Si–N bond cleavage by H2O, aided by H₂PO₄⁻(aq), in the Si(NHSiH₃)₃-NH₂ cluster model of silicon nitride, 3 additional explicit water molecules, 1 M etchant, associative mechanism
functional: ωB97M-V/C-PCM//B3LYP-D4
remark: this method missed its lab check; ωB97M-V's Si-N barriers are far below those from measured etch rates
Gibbs energy barrier at 25 °C (largest rise from the reactants or any minimum reached first, even off the path): 54.6 kJ/mol
log10 of the Eyring rate per bond in s⁻¹ (25 °C, 1 mol/L of etchant): 3.2

Cl-covered Si(001)-2×1, reaction GeCl2(g) + Cl* → GeCl3* (insertion in a surface bond) at a surface Si atom, 2.36 nm² cell
functional: HSE06-D3(BJ)//r2SCAN+rVV10
remark: its k-points omit Γ, so the gap may be too wide
calculated gap of the thin slab with its surface states (before the step): 2.28 eV
highest occupied level of the slab (before the step, relative to vacuum): -6.70 eV
lowest unoccupied level of the slab (before the step, relative to vacuum): -4.42 eV
calculated gap of the thin slab with its surface states (at the transition state): 2.16 eV
calculated gap of the thin slab with its surface states (with the products adsorbed): 2.29 eV

metathesis reaction TiBr₄ + SiH₂I₂ → TiBr₃I + SiH₂BrI in the gas phase
functional: transition-state theory with Eckart tunneling on ωB97M-V//ωB97X-D3(BJ)
remark: not checked against measurements
log10 of the rate constant in cm³ molecule⁻¹ s⁻¹ (100 °C, high-pressure limit): -30.2
log10 of the rate constant in cm³ molecule⁻¹ s⁻¹ (200 °C, high-pressure limit): -26.9
log10 of the rate constant in cm³ molecule⁻¹ s⁻¹ (300 °C, high-pressure limit): -24.8
log10 of the rate constant in cm³ molecule⁻¹ s⁻¹ (400 °C, high-pressure limit): -23.3

cubic diamond (carbon), substitutional O atom (OC), +2 charge state, 1 × 10²⁰ defects per cm³, excluding phonon scattering by free carriers
functional: PBEsol (partly with r2SCAN force constants) + T-matrix and Boltzmann transport
remark: the same calculation in r2SCAN missed its lab check on dopants that give free carriers; from a small supercell, whose images affect the defect strongly
lattice thermal conductivity at 300 K (with only the defect's mass change): 1990 W/(m K)
lattice thermal conductivity at 300 K (with only the defect's force-constant change): 858 W/(m K)

β-Si3N4 (space group P63/m), C on N's site, 2c (on the threefold axis) N site, charge -1
functional: DFT-r2SCAN
distance from C to Si (the 3 nearest Si): 1.73 Å
stretching force constant between C and Si (the 3 nearest Si): 22.5 eV/Å²

HfO₂/SiO₂ on a (110)-oriented silicon substrate, interstitial H (charge +1; 1.0 Å into the amorphous HfO2 from the SiO2/HfO2 interface nearest the channel's lower face; nearest its centre are H at 0.0 Å, O at 1.0 Å and O at 1.9 Å) in a stack
functional: PBEsol on HSE06 geometries
remark: atoms' shifts narrowly missed their lab check; one small model of the interface
initial-state O 1s binding-energy shift caused by the defect (one atom 1.0 Å from the defect's centre): 1.64 eV
initial-state O 1s binding-energy shift caused by the defect (one atom 1.9 Å from the defect's centre): 0.81 eV
initial-state Si 2p binding-energy shift caused by the defect (one atom 2.6 Å from the defect's centre): 0.46 eV
initial-state O 1s binding-energy shift caused by the defect (one atom 2.7 Å from the defect's centre): 0.25 eV
initial-state Hf 4f binding-energy shift caused by the defect (one atom 2.7 Å from the defect's centre): 0.49 eV
initial-state Hf 4f binding-energy shift caused by the defect (one atom 2.8 Å from the defect's centre): 0.68 eV

monoclinic hafnium(IV) oxide (space group P2₁/c), Se at the O position (SeO), O sublattice position coordinated by 3 Hf atoms, mean separation 2.08 Å, total spin magnetization 1 μB (charge state +1), 0 μB (charge state 0)
functional: HISS
remark: it has rearranged away from the named sites; one charge is never the lowest (negative U); such values missed their lab check
relaxation energy (charge +1, from the geometry of charge 0): 1.10 eV
Huang Rhys factor (charge +1, from the geometry of charge 0): 34
effective phonon energy (charge +1, along the +1/0 configuration coordinate): 26 meV
relaxation energy (charge 0, from the geometry of charge +1): 1.36 eV
Huang Rhys factor (charge 0, from the geometry of charge +1): 40
effective phonon energy (charge 0, along the +1/0 configuration coordinate): 29 meV

clean Si(001)-2×1, strained by +1.5% in its plane, reaction Te (adatom) + Si (top layer) → Te (top layer) + Si (adatom) (incorporation of an adatom), 2.44 nm² cell
functional: RPBE//r2SCAN+rVV10
remark: not checked against measurements; includes a change in the dimers' buckling and spins
incorporation energy (negative if favourable): 0.64 eV